| formula | space group | case | method | remark | result | measured |
|---|---|---|---|---|---|---|
| antimony telluride (Sb₂Te₃) | - | ultrathin sheet | PBE | - | ionization potential (IP) 5.0 eV | - |
| molybdenum disulfide (MoS₂) | - | ultrathin sheet | PBEsol | - | EA 4.3 eV | - |
| WMoSSe₃ | P3m1, #156 | neutral Vac_W defect, calculated in a cell of 24 atoms | LDA | doubtful: the moment doesn't fit the electron count, so bands are partly filled on this k-mesh | computed energy gap between occupied and unoccupied states 0.000 eV | - |
| MnRuP₂(010) slab | Pmc2₁, #26 | 12.2 Å thick layer | PBE | - | E_surf 2.3 J/m^2 | - |
| LiPd | P6̄m2, #187 | neutral Vac_Li defect, 36-atom host supercell, Li-rich regime | rSCAN | doubtful: it includes the strain energy of another functional's geometry | defect formation energy 1.0 eV | - |
| Fe₂CoNi₂(110) slab | I4/mmm, #139 | 5.2 Å thick layer | PBEsol | - | magnetization M 1.7 Bohr magnetons per atom | - |
| Heusler Ni₂MnSn(110) slab | - | 4.2 Å thick layer | PBEsol | - | average nearest-neighbour interatomic distance 2.474 Å; vertical distance between the film's topmost and bottommost nuclei 2.613 Å; shortest interatomic distance d_min 2.431 Å | - |
| Sr₂Pb₃(100) slab | P4/mbm, #127 | 16.9 Å thick layer | r2SCAN+D3(BJ) | - | vacuum work function 3.1 eV | - |
| B20 MnSi | P213 | (001) surface, 4.5 Å film | SevenNet-0 (machine-learned potential) | doubtful | E_surf 1.7 J/m^2 | - |
| ScGe2SbSe5 | P3m1 | - | LDA | doubtful: it includes the strain energy of another functional's geometry | ΔEf -0.6 eV per atom | - |
| ZrTiSi2 | Pmn21 | (100) surface, 7.5 Å film | LDA | - | computed electronic band gap 0.0 eV | - |
| cubic magnesium silicide(111) slab | - | 11.0 Å thick layer | PBE | - | computed Eg^dir 1.544 eV | bulk Mg2Si (Fm-3m): smallest direct gap = 2.17 eV |